When AlAgCl3Br (P1, No. 1) is calculated with SevenNet-0+D3(BJ) (machine-learned potential), the arithmetic mean of the Voigt and Reuss shear moduli is 4.20 GPa, the Hill-averaged Young's modulus is 11.35 GPa, the Hill-averaged Poisson ratio is 0.351, the longitudinal wave velocity of the polycrystalline aggregate is 2.387 km s⁻¹, the polycrystalline transverse sound velocity is 1.143 km s⁻¹ and the Debye temperature Θ_D from the average sound velocity is 126.5 K.

When Al3CuAg (I4mm, No. 107) is calculated with EAM (force field), the arithmetic mean of the Voigt and Reuss shear moduli is 33.08 GPa, the Hill-averaged Young's modulus is 89.57 GPa, the elastic stiffness c11 is 165.9 GPa, the elastic stiffness c12 is 70.96 GPa, the elastic stiffness c13 is 86.94 GPa and the elastic stiffness c33 is 111.8 GPa.

We ran MACE-MPA-0 (machine-learned potential) on Zn3PtSn8 (Pm-3m) and found that its arithmetic mean of the Voigt and Reuss shear moduli is 8.77 GPa, its Hill-averaged Young's modulus is 25.01 GPa, its elastic stiffness c11 is 77.60 GPa, its elastic stiffness c12 is 46.32 GPa, its elastic stiffness c44 is 5.83 GPa and its Hill-averaged Poisson ratio is 0.426.

When Al6Ga3Zr2Hf (Fmmm, No. 69) is calculated with MACE-MPA-0 (machine-learned potential), the arithmetic mean of the Voigt and Reuss shear moduli is 79.07 GPa, the Hill-averaged Young's modulus is 188.0 GPa, the maximum phonon frequency at Γ (simulation cell) is 291.9 cm^-1, the ΔE_mix vs. I4/mmm HfGaAl2 and I4/mmm ZrGaAl2 is -1.986 meV atom⁻¹, the Hill-averaged Poisson ratio is 0.189 and the longitudinal wave velocity of the polycrystalline aggregate is 5.898 km s⁻¹.

When ZnMg5TeS2Se3 (P1, No. 1) is calculated with PET-OMat-S+D3(BJ) (machine-learned potential), the arithmetic mean of the Voigt and Reuss shear moduli is 16.43 GPa, the Hill-averaged Young's modulus is 44.54 GPa, the maximum phonon frequency at Γ (simulation cell) is 339.6 cm^-1, the ΔE_mix vs. R3 Mg5ZnS3Se3 and R3 Mg5ZnTe3Se3 is -1.285 meV atom⁻¹, the Hill-averaged Poisson ratio is 0.355 and the longitudinal wave velocity of the polycrystalline aggregate is 4.637 km s⁻¹.

When Al4PAs3 (P-4m2, No. 115) is calculated with PET-OMat-S (machine-learned potential), the arithmetic mean of the Voigt and Reuss shear moduli is 41.16 GPa, the Hill-averaged Young's modulus is 103.5 GPa, the elastic stiffness c11 is 134.0 GPa, the elastic stiffness c12 is 27.24 GPa, the elastic stiffness c13 is 51.96 GPa and the elastic stiffness c33 is 108.3 GPa.

We ran PBEsol on NbLaS4 (C2/c, No. 15) and found that its arithmetic mean of the Voigt and Reuss shear moduli is 27.27 GPa, its Hill-averaged Young's modulus is 72.79 GPa, its Hill-averaged Poisson ratio is 0.334, its longitudinal wave velocity of the polycrystalline aggregate is 4.989 km s⁻¹ and its polycrystalline transverse sound velocity is 2.489 km s⁻¹.

When TlKRb2I4 (P2/m, No. 10) is calculated with PET-OMat-S (machine-learned potential), the arithmetic mean of the Voigt and Reuss shear moduli is 5.00 GPa, the Hill-averaged Young's modulus is 12.87 GPa, the Hill-averaged Poisson ratio is 0.288, the longitudinal wave velocity of the polycrystalline aggregate is 2.076 km s⁻¹, the polycrystalline transverse sound velocity is 1.132 km s⁻¹ and the Debye temperature Θ_D from the average sound velocity is 102.7 K.